First-principles data

When HfZr2Nb2C2N3 [Imm2] (uniaxial strain ∥ [100]: +2.4%) is calculated with MACE-MPA-0 (machine-learned potential), the strain energy per atom is 7.054 meV per atom and the stress along the uniaxial loading direction (positive for tension) is 7.896 GPa.
We ran PET-MAD-S 1.6 (machine-learned potential) on LiPt4Au2Cd [Pmmm] (+2.4% biaxial strain in the (001) plane) and found that its strain energy per atom is 6.512 meV per atom and its average in-plane stress (σ_xx + σ_yy)/2 (tensile > 0) is 2.548 GPa.